| compound | space group | case | theory | remark | result | observed |
|---|---|---|---|---|---|---|
| Al6Ni3Cu | Amm2 | - | OFR2 | - | calculated energy band gap 0.00 eV | - |
| InPdCa2 | P4/mmm | Hg_In center, 1 in 8 | PBEsol | - | substitution energy -0.26 eV | - |
| L12 GaFe3 | Pm-3m | Bi_Ga center, 1 in 8 | vdW-DF2 | - | mean density of states in a window of roughly ±0.4 eV centred on E_F 0.724 states/eV per atom; spin polarisation in the vicinity of the Fermi level -29.57 %; net μ_spin per cell 53.95 μ_B; largest local magnetic moment (spin contribution) 2.303 μ_B | - |
| SnCdSe2 | P-1 | neutral V_Sn center (site 1 of 2), 24-atom cell, from the pure elements | HSE06 | doubtful: it includes the strain energy of another functional's geometry | formation energy 0.51 eV | - |
| Cu2Ru3O8 | C2/m | (100) surface, 9.4 Å film | r²SCAN+rVV10 | - | work function φ 5.47 eV | - |
| Ga5InTeSe5 | Cm | - | rev-vdW-DF2 | - | V/N 26.8 Å^3/atom | - |
| Sn4AuSb3 | Pmn21 | Ga_Sn center (site 1 of 3), 1 in 16 | r2SCAN | - | mean density of states in a window of roughly ±0.4 eV centred on E_F 0.203 states/eV per atom | - |
| Mn5Co | P-62m | - | PBEsol | - | formation energy from the elements -0.06 eV per atom | - |
| V4AuC2S | P-6m2 | (11-20) surface, 6.0 Å film | HSE06 | doubtful: it includes the strain energy of another functional's geometry | surface formation energy 2.22 J m-2 | - |
| Al2NiPtCo4 | C2/m | Ge_Al center, 1 in 8 | PBEsol | - | mean density of states in a window of roughly ±0.4 eV centred on E_F 1.122 states/eV per atom; spin polarisation in the vicinity of the Fermi level -50.47 %; net μ_spin per cell 21.48 μ_B; largest local magnetic moment (spin contribution) 1.332 μ_B | - |
| Pb4O2SBr2 | C2/m | two-dimensional (2D) nanosheet, 1 layer | rVV10 | - | m_e* 0.34 m0 | - |
| Y2TeSe | P4mm | (110) surface, 11.6 Å film | PBEsol | - | work function φ 3.15 eV | - |
| Ba2Au4In3Sb | C222 | Pb substituting for In (5-fold site), 1 in 9 | r2SCAN | - | lattice parameter along the a axis 6.963 Å; unit-cell parameter b 6.967 Å; cell length c 11.04 Å; average distance from the dopant site to its 5 nearest neighbors 2.871 Å; lattice volume change on a per-atom basis 0.518 % | - |
| Li2TeCl6 | P-31m | sheet, 3 layers | rVV10 | - | energy of cleavage 0.24 J m-2 | - |
| bismuth selenide bromide (BiSeBr) | - | As_Se center in a sheet, 1 in 12 | HISS | doubtful | E_vac − E_CBM 5.84 eV | - |
| Ag2SrBaAsSb | Imm2 | - | optB88-vdW | doubtful: it includes the strain energy of another functional's geometry | ΔH_mix relative to Ba2Ag2AsSb (P-6m2) and Sr2Ag2AsSb (P-6m2) 8.389 meV per atom | - |
| GaHgTeI | - | Cd_Ga center in a sheet, 1 in 9 | SCAN+rVV10 | doubtful | E_vac − E_CBM 5.21 eV | - |
| Cu2SiSe3 | Cmc21 | - | SCAN0 | - | calculated energy band gap 2.62 eV | - |
| MnWTa2 (110) | Fm-3m | 11.1 Å film | HISS | doubtful: it includes the strain energy of another functional's geometry | surface formation energy 1.85 J m-2 | - |
| chalcopyrite ZnGeP2 | I-42d | Co substituting for Zn, 1 in 8 | DSH | - | calculated widest DOS gap near the Fermi level E_F 1.696 eV; calculated highest occupied to lowest unoccupied eigenvalue gap 1.696 eV; net μ_spin per cell 3 μ_B; largest local magnetic moment (spin contribution) 2.662 μ_B | undoped ZnGeP2 (I-42d): band gap = 2.2 eV |
| AlScY2O6 | R-3 | Pb_Sc center, 1 in 4 | r2SCAN | - | lattice parameter along the a axis 5.555 Å; cell length c 13.16 Å; average distance from the dopant site to its 6 nearest neighbors 2.271 Å; lattice volume change on a per-atom basis 3.321 % | - |
| Ni3Co5Fe8 | P4mm | - | HSE06 | - | formation energy from the elements -0.34 eV per atom | - |
| WSnCdO6 | P42nm | neutral V_Cd center, 36-atom cell | PBEsol | doubtful: the moment doesn't fit the electron count, so bands are partly filled on this k-mesh | net μ_spin per cell 1.78 μ_B; largest local magnetic moment (spin contribution) 0.479 μ_B | - |
| C54 titanium disilicide (110) | - | 6.2 Å film | rMS-RPBEl | - | work function φ 4.78 eV | TiSi2 (Fddd): work function = 3.95 eV |